First-principles data

Task: estimate the BEEF-vdW result for RbKSe [F-43m, no. 216].
Answer: computed bandgap energy 1.84 eV

Q: What does r²SCAN give for GaAg2BSSe3 [P1, no. 1]?
A: The mean atomic volume is 21.0 Å³/atom.

Task: estimate the vdW-DF-C09 result for ZrAuCd4 [P6/mmm].
Answer: D(E) averaged from about 0.2 eV below to about 0.2 eV above EF 0.487 states/eV per atom

Task: estimate the GGA-PBEsol result for Ga3Co6Nb2Ta [Immm, no. 71].
Answer: net magnetization 0.50 Bohr magnetons per atom

Task: estimate the GGA-PBEsol result for HfRbCsBr6 [I-4, no. 82].
Answer: volumetric mass density 4.761 g cm⁻³, nearest-neighbor distance averaged over all atoms 2.854 Å, unit-cell parameter a 7.557 Å, lattice parameter c 10.71 Å, mean nearest-neighbour (NN) distance of rubidium for a coordination number of 12 3.781 Å and mean nearest-neighbour (NN) distance of cesium for a coordination number of 12 3.781 Å

Task: estimate the r²SCAN result for Al4GaN5 [Imm2, no. 44].
Answer: mean atomic volume 10.6 Å³/atom

Q: What does mBEEF give for Rb2AgCuTe2 [P-6m2]?
A: The mean atomic volume is 33.5 Å³/atom.

Task: estimate the HSE result for Ga3InAs4 [Pmm2, no. 25] ((010) in-plane biaxial strain of +0.5%).
Answer: unit-cell parameter a 4.108 Å, lattice constant b 8.173 Å, lattice parameter c 5.818 Å, volumetric mass density 5.302 g cm⁻³, nearest-neighbor distance averaged over all atoms 2.486 Å and shortest bond length from As to its first coordination sphere 2.457 Å

Q: What does GGA-PBEsol give for Ga2NbZrSb2 [P4mm, no. 99] (remark: without LO-TO splitting)?
A: The ω_max(Γ) is 217 cm^-1.

Q: What does GGA-PBEsol give for In3AgP2Se2 [P-4m2, no. 115]?
A: The computed bandgap energy is 0.00 eV.

Q: What does vdW-DF-cx give for AuCaSi [P4/nmm, no. 129]?
A: The enthalpy of formation is -0.51 eV/atom.

Q: What does PET-MAD-S 1.6 (machine-learned potential) give for Li2InScSe3S [P1]?
A: The K0 is 34 GPa.

Q: What does BEEF-vdW give for InZnBa [C2/m, no. 12]?
A: The D(E) averaged from about 0.4 eV below to about 0.4 eV above EF is 0.691 states/eV per atom.

Q: What does GGA-PBEsol give for TiZn6O8 [Fm-3m, no. 225] (uniaxial [111] strain of +1.5%)?
A: The lowest zone-centre optic mode frequency (negative when imaginary) is 50.43 cm^-1, the ε∞ (isotropic average) is 5.361, the long-wavelength index of refraction (isotropic average) is 2.315 and the birefringence (ne − no) is 0.016.

Q: What does PET-OMat-S (machine-learned potential) give for Ca2AgGa [P4/mmm]?
A: The K0 is 39 GPa.

Task: estimate the TPSS result for RuRh3 [Pm-3m, no. 221] (at the lattice parameters of Rh3Co).
Answer: D(E) averaged from about 0.2 eV below to about 0.2 eV above EF 1.133 states/eV per atom and mean magnitude of the group velocity on the Fermi surface 5.417 10⁵ m/s

Task: estimate the GGA-PBEsol result for BaZnOS (barium zinc oxysulfide) [P3m1, no. 156] (remark: without LO-TO splitting).
Answer: ω_max(Γ) 530 cm^-1

Q: What does MACE-MPA-0+D3(BJ) (machine-learned potential) give for VF5 (vanadium(V) fluoride) [Cc, no. 9] (pressurized to 1.5 GPa) (remark: without LO-TO splitting)?
A: The ω_max(Γ) is 790 cm^-1.

Task: estimate the r²SCAN result for Mo2Ta2C3 [R3m, no. 160].
Answer: D(E) averaged from about 0.2 eV below to about 0.2 eV above EF 0.446 states/eV per atom

Q: What does GGA-PBEsol give for Sn5Ni4Ge3 [P-43m, no. 215] (uniaxial [001] strain of +0.8%) (remark: doubtful)?
A: The D(E) averaged from about 0.4 eV below to about 0.4 eV above EF is 0.380 states/eV per atom.

Task: estimate the GGA-PBEsol result for GaIn4PAs4 [Imm2, no. 44] (uniaxial [010] strain of -2.4%).
Answer: lowest zone-centre optic mode frequency (negative when imaginary) 41.54 cm^-1

Task: estimate the r²SCAN result for Al6PAs3Sb2 [P3m1] (on the lattice of Ga6PAs3Sb2).
Answer: nearest-neighbor distance averaged over all atoms 2.470 Å and mean Al-site bond distance (CN = 4) 2.512 Å

Task: estimate the r²SCAN result for RhZrSc4 [P4/mmm, no. 123] (remark: doubtful).
Answer: (ρλ)_c 28.59 10⁻¹⁶ Ω m²

Q: What does r²SCAN give for GaIn3ScN5 [R3m, no. 160] ((0001) in-plane biaxial strain of -2.25%)?
A: The mean atomic volume is 14.1 Å³/atom.